Calculated properties

At the HSE06 level, a vacancy on the zirconium sublattice in zircon-type O4SiZr (M_tot = 1 μ_B at q = -3, M_tot = 0 μ_B at q = -4) (remark: one charge is never the lowest (negative U); the carrier changes its orbital on the way; such barriers missed their lab check, and real ones can be far lower) shows a classical capture barrier from the configuration-coordinate curves (electron capture at charge -3) of 1.70 eV, a Marcus capture barrier (electron capture at charge -3) of 2.25 eV and a Marcus capture barrier (hole capture at charge -4) of 0.07 eV. According to r²SCAN+rVV10 on rescaled r²SCAN geometries, interstitial sulfur (S_{i}) diffusion in NTa in P-6m2 (in its equilibrium configuration S kicks out a host N atom and occupies its site) (remark: not checked against measurements; the small cell strains the interstitial, raising its energy; the small cell strains the saddle, raising its energy; a lower path may have been missed) has a migration barrier for diffusion within the (001) plane (without zero-point energy) of 4.94 eV and a migration barrier for diffusion within the (001) plane (with zero-point energy from r2SCAN) of 4.91 eV. According to PBEsol on HSE06 geometries, a magnesium atom occupying an indium lattice site neighboring a phosphorus antisite on the indium site in InP (charge 0, spin 1/2, about C1 symmetry, nucleus: P with 1 P at 2.27 Å and 3 In at 2.61 to 2.65 Å, 4.05 Å from the atom with the most spin) has a net spin on the atom (in its Voronoi cell) of 0.078 electrons. At the r2SCAN level, P on Si's site next to S on C's site in 4H-SiC in P63mc (in its lowest form at each charge) (remark: not checked against measurements) shows a relaxation volume (charge +1, Fermi level at the valence band top) of 10.0 Å³, a relaxation volume (charge +1, Fermi level at the conduction band bottom) of 10.3 Å³, a slope of the formation energy with tensile biaxial strain in the (001) plane (charge +1, Fermi level at the valence band top) of -325 meV/%, a slope of the formation energy with tensile strain under uniaxial stress along [100] (charge +1, Fermi level at the valence band top, minimum over orientations) of -156 meV/% and a slope of the formation energy with tensile strain under uniaxial stress along [100] (charge +1, Fermi level at the valence band top, maximum over orientations) of -79 meV/%. At the DD-RSH-CAM level, a rhenium atom occupying an aluminum lattice site in AlAs8Ga7 in F-43m (ordered alloy) shows a distance from the Re atom to its nearest neighbour, As (charge +1) of 2.40 Å, a displacement of the Re atom from the lattice site (charge +1) of 0.03 Å, a distance from the Re atom to its nearest neighbour, As (charge 0) of 2.39 Å, a displacement of the Re atom from the lattice site (charge 0) of 0.00 Å, a distance from the Re atom to its nearest neighbour, As (charge -1) of 2.38 Å and a displacement of the Re atom from the lattice site (charge -1) of 0.11 Å. According to r2SCAN, a zirconium atom occupying an aluminum lattice site in Al3Nb in I4/mmm (lowest of the nonequivalent sites, elemental-reference or zero-vacancy-energy bounds for the rich limits, equilibrium with other compounds disregarded) (remark: not checked against measurements) has a solution energy (Nb-rich, Zr from bulk Zr) of 0.33 eV and a solution energy (Al-rich, Zr from bulk Zr) of 0.97 eV. According to r²SCAN+rVV10 on r²SCAN geometries, the recoil ejection of HfCl4 from the surface of clean amorphous HfO2 after replacing O with 2 Cl at 7.5 nm⁻² (kick along the outward normal to the entire HfCl4 group with the ligands it shares with neighbours, 2 Hf–Cl and 1 Cl–Hf surface bonds, Hf 1.39 Å beneath the top atom, cell area 1.19 nm², 0 K) (remark: not checked against measurements; a learned potential made the glass) has a frozen-atom removal energy (to take neutral HfCl4 far away with every atom frozen) of 4.27 eV. At the rev-vdW-DF2 level, an ordered monolayer of the phosphonic acid C6H6F9O3P (R-PO(OH)2 → RPO3H* + ½ H2, R = 1H,1H,2H,2H-perfluorohexyl) on adsorbate-free Ag(111) surface (2.32 molecules/nm², 1 per cell) (remark: not checked against measurements) shows a reaction energy per molecule (from the uncoated surface and the gas, negative if favourable) of -1.43 eV, a reaction energy per area (from the uncoated surface and the gas, negative if favourable) of -3.3 eV/nm² and a work function of the uncoated surface of 4.78 eV.